DFT results

CsVAs2O8 (C2/m) was studied in r²SCAN, where its magnetization M equals 0.00 μB/atom.
Within DFT-LDA, CoNiB2 (P4/mmm) is found to have a cell length a of 2.413 angstrom, a c of 5.103 angstrom, a ρ of 7.782 g/cm^3 and an average nearest-neighbor distance ⟨dNN⟩ of 2.119 angstrom.
Within PBE+D3, SnSi5C6 (P3m1) (ε_biax = +1.2% in the (0001) plane) (remark: doubtful: it includes the strain energy of another functional's geometry) is found to have a strain energy Es of 6.421 meV/atom.
alpha-SnO (ε_biax = +1% in the (001) plane) was studied in optB88-vdW, where its strain energy Es equals 1.721 meV/atom and its direction-averaged in-plane stress σip (positive for tension) equals 1.379 GPa.
Within GGA-PBE, WCrFe4 (P-3m1) is found to have a largest local magnetic moment (spin contribution) of 1.260 Bohr magnetons.
Within SevenNet-0 (machine-learned potential), Fe5Co2Pd2Pt (Amm2) is found to have a formation enthalpy of -0.04 eV atom⁻¹.
TiCu (P-6m2) was studied in EAM (force field) (remark: doubtful: it relaxed to a cell whose proportions differ from the given one's by over 8%), where its single-crystal elastic constant C44 equals 37.02 GPa, its Poisson's ratio νH in the Hill approximation equals 0.345, its longitudinal acoustic velocity (polycrystalline average) equals 4.795 km/s, its transverse elastic wave velocity in the polycrystal equals 2.334 km/s and its Debye temperature from elastic constants equals 316.1 K. In experiments on Cu0.5Ti0.5 (alloy, amorphous), the Debye temperature is 326 K (calorimetric, melt-spun ribbon, from low-temperature T^3 term, pulse calorimetry). In experiments on TiCu (amorphous), the Poisson's ratio is 0.36 (293 K).
Within GGA-PBE, Mg2Zn5STe6 (R3m) is found to have an average volume per atom of 29.5 Å^3/atom.
Ca8ZnCdO10 (R-3m) was studied in GGA-PBE, where its ρ equals 4.002 g/cm^3, its average nearest-neighbor distance ⟨dNN⟩ equals 2.380 angstrom, its cell length a equals 3.399 angstrom, its c equals 81.91 angstrom and its average distance from the Ca site to its 6 nearest neighbors equals 2.403 angstrom.
Within GGA-PBE, CuInO2 (R-3m) (on the lattice of CuRhO2) is found to have an electron band mass of 0.46 m_e.
Ga3AlB2N6 (Cm) (pressure: 2.5 GPa) was studied in rev-vdW-DF2, where its average volume per atom equals 11.5 Å^3/atom.
Lu2RuFeSi2 (P-4m2) was studied in DFT-LDA, where its average DOS within approximately ±0.2 eV of the Fermi level equals 0.731 states/eV per atom.